First-principles data

Crystal & Space group & Functional & Remark & Energy relative to the CuPt-type phase [meV per atom] \\
\hline
cubic MnFe & Pm$\bar{3}$m & LDA & doubtful: it includes the strain energy of another functional's geometry & 160.2 \\